| Compound | Space group | Theory | Density of states within about 0.2 eV of the Fermi level [states/eV per atom] |
|---|---|---|---|
| Pt₂Ti₂Sr | No. 139 | MS2 | 0.662 |